First-principles data

When the hydrolysis of the Si–O bond of Si(CH3)2F-OSiH3 (a low-k organosilicate cluster model) in aqueous solution (model with 3 extra explicit waters, reacting associatively in pure water) is calculated with ωB97M-V/SMD//B3LYP-D4 (remark: this method missed its lab check), the electronic energy of the first intermediate relative to the separated reactants (adduct) is 41.5 kJ/mol, the electronic energy of the second transition state relative to the separated reactants (H transfer) is 43.6 kJ/mol, the electronic energy of the second intermediate relative to the separated reactants (adduct) is 42.1 kJ/mol and the electronic energy of the third transition state relative to the separated reactants (Si-O breaks and H transfer) is 42.3 kJ/mol.